| formula | space group | case | method | remark | result | observed |
|---|---|---|---|---|---|---|
| indium(II) sulfide | - | isolated sheet, bilayer, 0° twist, S atop In | PBE+D3(BJ) | - | ionization energy 6.08 eV | - |
| Zn2STe | #156 | - | GGA-PBE | doubtful: the gap is so narrow that the bands may be inverted | hole mass (harmonic mean over directions) 0.223 m_e | - |
| YScIn2N4 | #8 | - | MACE-MPA-0 (machine-learned potential) | - | energy of formation -0.77 eV/atom | - |
| Sr2ZrTiO6 | #123 | 2/2 superlattice | PBEsol+U | doubtful | hole mass (harmonic mean over directions) 1.380 m_e | - |
| InGaTe2 | - | sheet, two layers, turned 180°, Te over Te | SevenNet-l3i5+D3(BJ) (machine-learned potential) | - | binding energy of the two layers 0.175 J/m² | - |
| rutile TiO2 | P42/mnm | - | rigid-ion Morse (force field) | - | elastic constant C44 134.8 GPa; Poisson's ratio (Hill average) 0.257; longitudinal speed of sound in a polycrystal 9.762 km/s; transverse speed of sound in a polycrystal 5.583 km/s; elastic Debye temperature 844.3 K | C44 125 GPa (rutile, single crystal, 293 K), Poisson's ratio 0.28 (296 K, purity 99.6%, sample density 4.01 g/cm3), longitudinal speed of sound 9.26 km/s (rutile, polycrystal, Hill average from single-crystal data), transverse speed of sound 5.04 km/s (rutile, isotropic polycrystalline average), Debye temperature 778.1 K (rutile, 298 K, from elastic constants, Hill average of single-crystal elastic constants, resonance) |
| cubic perovskite lanthanum titanium trioxide | - | - | MACE-MPA-0 (machine-learned potential) | - | energy of formation -3.34 eV/atom | - |
| CdF2 | - | sheet, two layers, turned 180°, F over F | PBE+D3(BJ) | - | electron affinity 5.23 eV | - |
| molybdenum(IV) selenide | - | isolated sheet, two monolayers stacked with a 180° twist, selenium over hollow sites | HSE06@PBE | - | ionization energy 5.33 eV | - |
| rock-salt hafnium mononitride | #225 | - | SevenNet-l3i5 (machine-learned potential) | - | shear modulus (Hill average) 117.9 GPa; Young's modulus (Hill average) 307.2 GPa; elastic constant C11 487.9 GPa; elastic constant C12 145.3 GPa; elastic constant C44 91.47 GPa; Poisson's ratio (Hill average) 0.303 | shear modulus 202 GPa (cubic), Young's modulus 420 GPa (ceramic, 298 K, 5% porosity), C11 679 GPa (rock salt), C12 119 GPa (rock salt), C44 150 GPa (rock salt), Poisson's ratio 0.25 (cubic) |
| Cu6PdRhN2 | #123 | 1/1 superlattice | BLYP | - | volume 12.2 Å³/atom | - |
| Mo2SSe2Te | #6 | - | LDA | doubtful: it includes the strain energy of another functional's geometry | energy of formation -0.69 eV/atom | - |
| BFO | #161 | - | revTPSS | not the ground state | density of states within about 0.4 eV of the Fermi level 0.539 states/eV per atom; spin polarisation near the Fermi level -53.81 %; largest spin moment on one atom 2.944 μB | ordered moment 3.75 μB (R3c, for Fe) |
| MnFeC2O6 | R32 | 2 + 2 superlattice | WC | not the ground state; doubtful: it includes the strain energy of another functional's geometry | energy of formation -1.20 eV/atom | - |
| ZrClF | P63/mmc | - | SevenNet-l3i5 (machine-learned potential) | - | volume 23.6 Å³/atom | - |
| TaW3 | #166 | - | revPBE | - | theoretical band gap 0.00 eV | - |
| TaWN | #166 | 4/4 superlattice | LDA | - | density of states within about 0.4 eV of the Fermi level 0.526 states/eV per atom | - |
| Ga4N2PAs | #6 | - | r²SCAN | - | density of states within about 0.4 eV of the Fermi level 0.088 states/eV per atom | - |
| InAl3As2P2 | Amm2 | 1 + 1 superlattice | r²SCAN | - | mean distance from P to its 4 nearest neighbours 2.434 Å | - |
| 2H-copper(I) gallium oxide | #194 | - | GGA-PBE | - | energy of formation -1.32 eV/atom | - |
| SnGeTeSe | #8 | 2/2 superlattice | TPSS | doubtful: it includes the strain energy of another functional's geometry | energy of formation -0.28 eV/atom | - |
| tungsten disulphide | - | isolated sheet | r2SCAN+rVV10 | - | ionization energy 5.89 eV | - |
| CoNiTe4 | #164 | 1/1 superlattice | MACE-MPA-0 (machine-learned potential) | - | bulk modulus 48 GPa | - |
| BaAsP | P6/mmm | 1 + 1 superlattice | LDA | - | density of states within about 0.4 eV of the Fermi level 0.453 states/eV per atom | - |